GGA-PBEsol run on PbMgCs₂Se₂S₂ in C2, no. 5 finished: longitudinal speed of sound in a polycrystal = 2.715 km/s, transverse speed of sound in a polycrystal = 1.504 km/s, elastic Debye temperature = 158.8 K